Calculated properties

With HISS + transition-state theory with r²SCAN prefactors, we obtain for V_O defect in amorphous In-Ga-Zn oxide, In/Ga/Zn = 1/3/2 (averaged across samples) (remark: a learned potential made the glass; not checked against measurements) an activation energy for defect diffusion (charge +2, 100–400 °C) of 1.76 eV.

With LAK + Boltzmann transport with a constant mean free path, we obtain for tetragonal La2InGe2 (lanthanum indium germanide) in P4/mbm (geometry optimized at the r²SCAN level) (remark: the same calculation in r2SCAN missed its lab check; the mean Hall coefficient's sign depends on the scattering that is assumed; so anisotropic that a polycrystal's value can lie far from the mean) an ordinary RH (B ∥ a, B → 0, 295 K) of -0.989 ×10⁻¹⁰ m³/C, a RH (ordinary, B → 0, B ∥ c, T = 295 K, negative if electron-like) of 5.73 ×10⁻¹⁰ m³/C and an orientation-averaged normal Hall coefficient at 295 K (low field, negative for n-type conduction) of 1.25 ×10⁻¹⁰ m³/C.

Calculations on the band of the Si-H stretch of SiH bonded to three Si (one mode per cell) at the reacting site after the step Si2H6(g) → Si2H5* + H* (at neighbouring atoms of two dimers in one row (bare Si and bare Ge)) on clean (2 × 1) Si(001) surface (in-plane cell area of 2.4 nm²) with PBEsol (remark: not checked against measurements; the product may have lower forms) yield an integrated IR absorption intensity per cell, polarised along the surface normal of 9.1 km/mol.

Calculations on the aqueous half-reaction [Ru(C3H4N2)(H2O)5]³⁺ + e⁻ ⇌ [Ru(C3H4N2)(H2O)5]²⁺ (ligand, in any protonation state: pyrazole) with ωB97M-V/SMD//B3LYP-D4 with 12 explicit outer waters (remark: the method's mean absolute error on like measurements is 0.19 V) yield a standard half-cell reduction potential versus SHE of 0.40 V.

Calculations on HfI4 adsorbed on a full inhibitor layer of (dimethylamino)trimethylsilane (bound by SiMe3(NMe2) + H* → SiC3H9* + C2H7N; 2.5 per nm²) on non-crystalline HfO2 with 6.7 surface OH groups per square nanometer (1.19 nm² periodic slab, gas held at 10 Pa) with transition-state theory on optB88-vdW//r²SCAN+rVV10 (remark: not checked against measurements; one patch of a glass that a learned potential made; with estimated vibrations) yield a log10 θeq of the intact molecule at 250 °C, neglecting reactions of -6.0.

Calculations on the gas-phase dissociative electron attachment e⁻ + CHFBrI → CFBrI⁻ + H with CCSD(T)//ωB97X-D3(BJ) (remark: not checked against measurements) yield a thermodynamic threshold energy at 0 K of 1.60 eV.

With r²SCAN+rVV10, we obtain for the band of the O-H stretch of hydrogen-bonded OH bonded to two Al (one mode per cell) at the reacting site after the step O-H* + SiCl4 → O-SiCl3* + HCl on hydroxyl-covered (0001) face of alpha-Al2O3 with 15.3 bridged OH groups/nm² (in-plane cell area of 1.4 nm²) (remark: such values missed their lab check in r2SCAN+rVV10; the product may have lower forms) a band position (harmonic approximation) of 3771 cm⁻¹ and a harmonic frequency with H replaced by D of 2746 cm⁻¹.

With HSE06 ΔSCF on r²SCAN+rVV10 geometries, we obtain for a Zr atom (in Cl2H2NZr; bonded to N and 2 Cl, and to 2 O of the surface) of the adsorbed product of the step O-ZrCl3* + NH3 → O-ZrCl2(NH2)* + HCl (earlier: ZrCl4 binds at O-H and loses Cl as HCl) on α-cristobalite SiO2(101) surface with 4.9 single silanol groups per nm² (surface concentration Γ = 0.61 nm⁻²) (remark: its lab check passed, but had no case like this; its calibration, in a metal, may not carry over; the product may have lower forms; less sure for a transition metal in a compound) a Zr 3d5/2 BE (vs. E_vac of the adsorbate-free surface, one-point calibration to experiment) of 188.22 eV.

Calculations on an In atom (with a share of the trapped electrons; neighbours O at 2.17, 2.28 and 2.34 Å; nearest metal In at 2.97 Å; 3.02 Å from the defect) at interstitial H (charge -1; as a hydroxyl; nearest metals Ga at 2.5 Å, Ga at 2.5 Å, Ga at 2.8 Å, Ga at 2.9 Å and In at 3.0 Å) in InGaZnO4 with an amorphous structure with r2SCAN (remark: not checked against measurements; a learned potential made the glass; metals trap two of the electrons, and in HSE06 such forms are almost never as stable as charge +1; includes a lasting rearrangement of the glass; without the cell's charged background, about 0.2 eV higher per unit of positive charge; with the core hole its sign may differ) yield an initial-state indium 1s core-electron binding energy minus its mean value in the film without defects of 0.52 eV and an initial-state In 1s core-level binding energy shift relative to the same atom in the defect-free structure of 0.29 eV.

Calculations on a (111) SrTiO3/CaTiO3 perovskite SL (P1 phase, stress-free 2/2 cation-layer sequence, a ≤ b ≤ c along the pseudocubic axes) with PBEsol (remark: the same calculation in r2SCAN+rVV10 missed its lab check; functionals disagree on whether it's polar; the cell is polar, so this may be a frozen ferroelectric's response; omits the quantum motion that keeps real SrTiO3 non-polar) yield a soft-mode frequency along the a axis of 41 cm⁻¹, a soft-mode wavenumber along b of 68 cm⁻¹, a soft-mode frequency along the c axis of 68 cm⁻¹, a relative weight of the soft mode in the phonon part of the permittivity (E ∥ a) of 0.98, a soft-mode fraction of the ionic dielectric constant along b of 0.74 and a relative contribution of the soft mode to the lattice dielectric constant along c of 0.16.

With HSE06//r²SCAN+rVV10, we obtain for the removal of one surface atom as SiH4(g) on 4H-SiC(0001), with one H on each top Si atom, after adsorbing 12.2 H per nm² (surface area of 0.98 nm² per cell) (remark: not checked against measurements; a rebuilt layer, which a real surface needn't reach; an upper bound; on the hexagonally stacked one of this polytype's two terraces) a removal energy at the easiest site found, with any ligands taken from the surface of 2.33 eV.

With r²SCAN+rVV10//rev-vdW-DF2, we obtain for Al(Me-amd) adsorbed on Al-terminated θ-CuAl2(001) precovered with 8.2 N per nm² (1.46 nm² cell, Me-amd: N,N'-dimethylacetamidinate) (remark: the same calculation in rev-vdW-DF2 missed its lab check on clean surfaces; the surface itself rearranges; the search may have missed a lower arrangement of the layer; may include a further rebuilding of the surface) a formation energy ΔEf with respect to solid aluminum and gaseous CH4, NH3 and H2 of 2.96 eV.

With ωB97M-V/SMD//B3LYP-D4, we obtain for the aqueous cleavage of the Ga-O bond of Ga(OH)2(H2O)-OZn(OH)(H2O)2 (a cluster model of an oxide of In, Ga, Zn or Sn, such as IGZO or ITO) by oxalic acid (3 further explicit waters, etchant at 1 mol/L, a path on which the metal first binds the new group) (remark: this method missed its lab check; the change with temperature is unreliable; rough, as its top isn't a saddle; the metal has fewer neighbors than in many solids, so may react far more easily than its film; the metal may hold too few waters; ωB97M-V's barriers on metals are below measured ones; forms with a further bridge, which can be much lower, were left out) a Δ‡G at 80 °C (greatest increase from the reactants or any preceding local minimum) of 44.3 kJ/mol and a common logarithm of the transition-state theory (TST) rate per bond per second in 1 molar etchant at 80 °C of 6.3.

With LAK on r²SCAN geometries, we obtain for an O atom (neighbours Ga at 1.85 Å (which has 4 O), Zn at 1.90 Å (3 O), Zn at 1.98 Å (4 O); 3.45 Å from the defect) at an O vacancy holding one H (charge 0; as H on metal; the missing O was bonded to 4 Zn; nearest metals Zn at 1.9 Å, Zn at 1.9 Å, Zn at 1.9 Å, Zn at 2.7 Å and Zn at 2.9 Å) in amorphous Ga-Zn oxide (Ga:Zn = 1:5) (remark: not checked against measurements; a learned potential made the glass; it may ionize in a larger cell; this form is never the stable one in HSE06) a ¹⁷O isotropic hfcc of -62.3 MHz, a principal ¹⁷O HFCC (smallest in magnitude) of -50.3 MHz, a principal value of A(¹⁷O) with the second-largest magnitude of -50.5 MHz and a ¹⁷O HFC tensor principal value of greatest magnitude of -86.2 MHz.

With RPBE on r²SCAN geometries, we obtain for the complex stacking fault (combined antiphase boundary and intrinsic stacking fault) on (111) in cubic intermetallic Cu3Au in Pm-3m (displacement vector 1/6[11-2]) (remark: the same calculation in r2SCAN missed its lab check) a fault energy per unit area of 120 mJ/m².

Calculations on the gas-phase dissociation NOI⁻ (in loosely held pieces) → NI⁻ (as loosely held pieces) + O with ωB97M-V//ωB97X-D3(BJ) (remark: not checked against measurements) yield an energy change on dissociation at 0 K of 6.57 eV.